DFT results

AcAg₄Cd₂ [I4/mmm, no. 139]; r2SCAN; ΔH_f -0.24 eV per atom